r²SCAN+rVV10 gives a free-standing wurtzite (P6_3mc) AlN(0001) slab with 7 cation layers (2×2 surface cell, positive face with 3 OH⁻ added, negative face with 3 H⁺ added, 1 Y replacing Al per 33 Å² cell, located in the negative face's outermost cation layer) (remark: this method missed its lab check; includes a lasting rearrangement of the host) a segregation energy from the film's middle (negative if favorable) of -0.094 eV per Y.